DFT results

InAlBAs3 (11-20) surface [P3m1], 3.9 Å film / WC / ionisation energy 5.3 eV